Calculated properties

[r²SCAN+rVV10] Al₄Ga₂As₆H in P1: crystal density = 4.17 g/cm³, E_coh per atom = 3.62 eV per atom
[r2SCAN] Nd₂Zr₂O₇ (neodymium zirconium oxide) in Fd3̄m: crystal density = 6.31 g/cm³, energy relative to competing phases = -27 meV/atom [expt.: density = 6.34 g/cm³]
[r2SCAN] CsNbTeO6 in P312: crystal density = 4.52 g/cm³, energy relative to competing phases = 102 meV/atom, E_coh per atom = 4.92 eV per atom
[r2SCAN] ScGe6Te2 in R-3m: crystal density = 5.22 g/cm³, energy relative to competing phases = 37 meV/atom, E_coh per atom = 3.91 eV per atom, DOS at E_F = 0.07 per eV per atom